## Be4IBr6Cl (space group Pm), 1 + 1 superlattice
r2SCAN+D3(BJ) results
avg. distance from Cl to its 2 NNs: 2.031 Å
avg. distance from I to its 2 NNs: 2.410 Å